DFT results

At the DFT (r2SCAN) level, WMo2N3 (C2/m) (+5.4% shear strain between [100] and [010]) shows a nearest-neighbor distance averaged over all atoms of 2.130 angstrom, a shortest W–X distance (X in the first shell) of 2.117 angstrom and a longest W–X distance (X = first-shell neighbor) of 2.219 angstrom.

According to DFT (PBE), BaNbPt4 (F-43m) (remark: doubtful: it includes the strain energy of another functional's geometry) has a ΔEf of -0.10 eV per atom.

According to rev-vdW-DF2, WTaSe2Te2 (P3m1) has a cell volume per atom of 23.7 Å3/atom.

According to DFT (r2SCAN), 2H-GaS (+1.5% biaxial strain in the (0001) plane) has a calculated energy band gap of 1.72 eV. As measured, unstrained GaS (P63/mmc) has a band gap of 2.5 eV.

According to WC, zinc-blende InP has a calculated energy band gap of 0.34 eV. Experimentally, it has a band gap of 1.34 eV (zincblende, 300 K, direct).

At the DFT (PBE) level, PbTi2SnO6 (P4/mmm) shows a hole effective mass mh* harmonically averaged over directions of 0.346 m_e.

At the vdW-DF-cx level, ZrS2 (P42/nmc) shows a cell volume per atom of 20.3 Å3/atom.

At the SevenNet-l3i5 (machine-learned potential) level, Sr3HfTi2O9 (P4/mmm) (-1% biaxial strain in the (001) plane) shows a total energy per atom referenced to zero strain of 3.001 meV per atom and a mean in-plane stress σ∥ (positive = tensile) of -3.775 GPa.